- PtAg6 in R-3m: r2SCAN meta-GGA Pt 5d electron count per atom (filled states) 9.4, DOS-weighted average of E − EF over occupied Pt 5d states -2.26 eV, Ag 4d electron count per atom (filled states) 9.9, DOS-weighted average of E − EF over occupied Ag 4d states -4.66 eV
- Hf₂Co₂Ga in Immm: r2SCAN meta-GGA C_abs/V of a small sphere in water (400–700 nm) 15 μm²/μm³, C_abs/V of a small sphere in water (700–1350 nm) 4.8 μm²/μm³
- V₆NiRu in Pm3̄: r2SCAN meta-GGA mean Bader charge on vanadium atoms 0.59 e, mean Bader charge on nickel atoms -1.47 e, mean Bader charge on ruthenium atoms -2.08 e
- LaNd₃O₆ in R3̄: r2SCAN meta-GGA effective mass of electrons 0.50 mₑ